Simulation summary

crystal & symmetry & functional & remark & result \\
\hline
a-ZrO$_2$ with a ScY overlayer & - & DFT (r2SCAN) & a learned potential made the glass; this method failed a lab check: effective work function on HfO₂ & EWF 3.65 eV \\
Sr solute in Cu at 550 K & - & DFT (r2SCAN) & - & grain boundary segregation free energy -1.96 eV; lowest site segregation energy ΔE$_{seg}$ -2.33 eV; lattice volume expansion per solute atom 20.6 Å3 \\
orthorhombic Sc$_3$SbTe$_2$ & No. 71 & r2SCAN+rVV10 & - & compression modulus 69 GPa \\
Pnma Sb$_2$S$_3$(100) covered by I4$_1$/a CaWO$_4$(001) & - & r2SCAN+rVV10 & - & work of interfacial separation 0.263 J/m^2; shortest nearest-neighbour distance across the interface 2.70 Å; interfacial dipole shift 0.206 eV \\
Cr(110)/W$_2$C(111) (ζ-Fe2N type) stack & - & r2SCAN+rVV10 & - & work of separation (WoS) 3.97 J/m^2; adhesion work (no more than twice the surface energy of the metal) 3.97 J/m^2; Young contact angle θ$_Y$ 74.6 degrees; separation between the metal and substrate slabs 1.22 Å \\
Imma Zn2SnO4(001) [spinel (100)] on Fm-3m KBr(110) & - & r2SCAN+rVV10 with HSE06 band edges & - & ΔE$_v$ (Zn$_2$SnO$_4$ relative to KBr) 0.307 eV; ΔE$_c$ (Zn$_2$SnO$_4$ relative to KBr) -2.39 eV \\
In$_{0.25}$Ga$_{0.75}$As$_{0.8125}$P$_{0.1875}$/GaAs heterojunction, (001) orientation, at the in-plane lattice constant of GaAs & - & HSE06 + spin-orbit coupling & - & ΔE$_c$ (GaAs relative to In$_{0.25}$Ga$_{0.75}$As$_{0.8125}$P$_{0.1875}$) 0.132 eV; ΔE$_v$ (In$_{0.25}$Ga$_{0.75}$As$_{0.8125}$P$_{0.1875}$ relative to GaAs) 0.00669 eV; theoretical energy gap of In$_{0.25}$Ga$_{0.75}$As$_{0.8125}$P$_{0.1875}$ 1.17 eV; theoretical energy gap of GaAs 1.30 eV \\
I-42d AgAlSe2(101) on I4/mmm Ba2ZnN2(110) & - & r2SCAN+rVV10 & - & work of interfacial separation 1.59 J/m^2; shortest nearest-neighbour distance across the interface 1.83 Å; interfacial dipole shift 2.80 eV \\
ZnCdSe (43.75% Zn)/Zn$_{0.125}$Cd$_{0.25}$Mg$_{0.625}$S$_{0.5}$Se$_{0.125}$Te$_{0.375}$ heterojunction, (001) orientation, at the in-plane lattice constant of InP & - & HSE06 + spin-orbit coupling & - & ΔE$_c$ (Zn$_{0.125}$Cd$_{0.25}$Mg$_{0.625}$S$_{0.5}$Se$_{0.125}$Te$_{0.375}$ relative to Zn$_{0.4375}$Cd$_{0.5625}$Se) 0.702 eV; ΔE$_v$ (Zn$_{0.4375}$Cd$_{0.5625}$Se relative to Zn$_{0.125}$Cd$_{0.25}$Mg$_{0.625}$S$_{0.5}$Se$_{0.125}$Te$_{0.375}$) -0.209 eV; theoretical energy gap of Zn$_{0.4375}$Cd$_{0.5625}$Se 1.68 eV; theoretical energy gap of Zn$_{0.125}$Cd$_{0.25}$Mg$_{0.625}$S$_{0.5}$Se$_{0.125}$Te$_{0.375}$ 2.18 eV \\
Fm-3m Co2FeSi(111) on Fm-3m Rb2PbCl6(111) & - & r2SCAN+rVV10 & - & shortest nearest-neighbour distance across the interface 2.35 Å; interfacial dipole shift -0.881 eV \\
F$\bar{4}$3m SiGe(110)/R$\bar{3}$m KLaTe$_2$(10$\bar{1}$4) heterojunction & - & r2SCAN+rVV10 with HSE06 band edges & - & ΔE$_v$ (SiGe relative to KLaTe$_2$) 0.680 eV; ΔE$_c$ (SiGe relative to KLaTe$_2$) -0.271 eV \\
I4$_1$/amd ZrSiO$_4$(110) covered by I4/mmm Ca$_4$As$_2$O(001) & - & r2SCAN+rVV10 & - & work of interfacial separation 0.598 J/m^2; shortest nearest-neighbour distance across the interface 2.29 Å; interfacial dipole shift -0.532 eV \\
1L Bi$_2$Te$_3$ on a Bi(0001) electrode & - & r2SCAN+rVV10 with HSE06 band edges & this method failed a lab check: a barrier's change between two contacts, against spectra & p-SBH 1.40 eV \\
Fm-3m NiO(100) on Fd-3m Ge(100) & - & r2SCAN+rVV10 & - & work of interfacial separation 1.11 J/m^2; shortest nearest-neighbour distance across the interface 2.40 Å; interfacial dipole shift -0.176 eV \\
F$\bar{4}$3m InP(110) covered by Ia$\bar{3}$ Lu$_2$O$_3$(110) & - & r2SCAN+rVV10 & - & work of interfacial separation 0.747 J/m^2; shortest nearest-neighbour distance across the interface 2.19 Å; interfacial dipole shift -1.49 eV \\
amorphous SiO$_2$/HfO$_2$ stack with an oxide layer whose cations are 75% tellurium and 25% molybdenum & - & DFT (r2SCAN) & a learned potential made the glass & energy per cation with respect to the bulk crystalline oxide -0.279 eV \\